the gas-phase protolysis SiH2Cl2 + H2 → SiH3Cl + HCl was studied in transition-state theory with Eckart tunneling on ωB97M-V//ωB97X-D3(BJ) (remark: this method missed its lab check on rates), where its base-10 logarithm of the high-pressure-limit probability of reaction per collision at 100 °C equals -33.8, its base-10 logarithm of the high-pressure-limit probability of reaction per collision at 200 °C equals -27.4, its base-10 logarithm of the high-pressure-limit probability of reaction per collision at 300 °C equals -23.1 and its base-10 logarithm of the high-pressure-limit probability of reaction per collision at 400 °C equals -20.1.
Within transition-state theory with Eckart tunneling on ωB97M-V//ωB97X-D3(BJ), the protolytic cleavage of a ligand from AlH(CH3)2 by CH3CH(CH3)OH yielding Al(CH3CH(CH3)O)(CH3)2 and H2 in the gas phase (remark: this method missed its lab check on rates; overstated, as the saddle lies below the reactants) is found to have a base-10 logarithm of the high-pressure-limit probability of reaction per collision at 100 °C of -1.4, a base-10 logarithm of the high-pressure-limit probability of reaction per collision at 200 °C of -2.4, a base-10 logarithm of the high-pressure-limit probability of reaction per collision at 300 °C of -3.0 and a base-10 logarithm of the high-pressure-limit probability of reaction per collision at 400 °C of -3.5.